DFT results

According to DFT (LDA), a sheet of SrTl2O2 [R-3m] (1 layer) has an ionisation energy of 5.42 eV.
At the DFT-r2SCAN level, the Al₅NP₃As (100) surface [Imm2] (5.6 Å thick film) shows an ionisation energy of 5.05 eV.
According to DFT-PBEsol, a neutral F vacancy (site 2 of 3) in a sheet of AuCoF6 (32-atom cell) (remark: doubtful) has an ionisation energy of 7.48 eV.
According to DFT-HSE06, the (100) surface of YCoSn [Pnma] (7.2 Å film) has an ionisation energy of 4.49 eV.
According to DFT (LDA), a freestanding sheet of CdSn₂O₂Br₂ [C2/m] (2L) has an ionisation energy of 6.03 eV.
At the rVV10 level, the (110) surface of Bi2SeO6 [Ccce] (10.7 Å film) shows an ionisation energy of 6.73 eV.
According to rev-vdW-DF2, the Cs₂MgCl₄ (100) surface [I4/mmm] (10.1 Å thick film) has an ionisation energy of 5.75 eV.
According to rVV10, a freestanding sheet of Ga₆Te₃SeS₂ [Cm] (layer count 1) (remark: doubtful) has an ionisation energy of 5.41 eV.
At the DFT-PBEsol level, the SrCeN₂ (11-20) surface [R-3m] (10.8 Å thick film) shows an ionisation energy of 2.42 eV.
According to DFT (LDA), the Ga₄Al₂AsSb₅ (100) surface [C2] (12.8 Å thick film) has an ionisation energy of 4.73 eV.
At the DFT-r2SCAN level, the (101) surface of Rb2PdBr4Cl2 [I4/mmm] (17.6 Å film) shows an ionisation energy of 6.36 eV.
According to DFT-r2SCAN, the In₂Ga₃P₄As (010) surface [Cm] (4.0 Å thick film) has an ionisation energy of 5.64 eV.